revTPSS gives V3Mo2Tc3 [Pmmm] an energy of formation of -0.26 eV/atom.

HSE06 gives rhombohedral Mg<sub>4</sub>O<sub>12</sub>Ta<sub>2</sub>W [R-3] a computed band gap of 4.47 eV.

strained cells' levels (r2SCAN, without spin-orbit coupling) predicts that rhombohedral AgLuMgTe<sub>3</sub> [R3m] has an electrons' deformation potential of 1.6 eV.

HSE06 gives Cu2HfSe3 [C2/m] a volume of 21.3 Å³/atom.

r2SCAN+rVV10 gives tetragonal FeTe [I-4m2] a bulk modulus of 47 GPa.

r2SCAN predicts that tetragonal BCuSe<sub>2</sub> [P-4m2] has a bulk modulus of 97 GPa.

r2SCAN predicts that Cs6TlGaSb4 [P21/m] (temperature: 300) has a lattice thermal conductivity in its best direction at 300 K by the Boltzmann equation in r2SCAN of 0.21 W/(m K), a mean lattice thermal conductivity with one isotope of each element at 300 K by the Boltzmann equation in r2SCAN of 0.18 W/(m K), a share of the heat-carrying phonons' scattering that is by four-phonon collisions at 300 K by the Boltzmann equation in r2SCAN of 17.0 %, a free path beyond which half of the heat is carried at 300 K by the Boltzmann equation in r2SCAN of 7.3 nm, a lattice thermal conductivity along a at 300 K by the Boltzmann equation in r2SCAN of 0.18 W/(m K) and a lattice thermal conductivity along b at 300 K by the Boltzmann equation in r2SCAN of 0.21 W/(m K).

DD-RSH-CAM with spin-orbit coupling gives orthorhombic AuCsTe<sub>2</sub>Zn [Cmme] a computed excess of the least direct gap over the band gap by DD-RSH-CAM of 0.48 eV.

r2SCAN gives the (10-11) surface of CoNi2Be3 [P-3m1] (no spin) a surface energy of 3.00 J/m2.

r2SCAN+U predicts that V2Si2O7 [P-31m] has a shear modulus of 65 GPa and a Young's modulus of 172 GPa.

r2SCAN gives the (131) surface of Nb6C5N [C2/m] a work function of 3.47 eV.

r2SCAN gives tetragonal Ca<sub>8</sub>Mg<sub>2</sub>NiPt [P422] a bulk modulus of 30 GPa.